At the r2SCAN-L level, CoPd2CuO (P4/mmm) (remark: doubtful: it includes the strain energy of another functional's geometry) shows a ΔE_mix vs. Pm-3m Pd3CuO and Pm-3m Co3CuO of -29.62 meV per atom.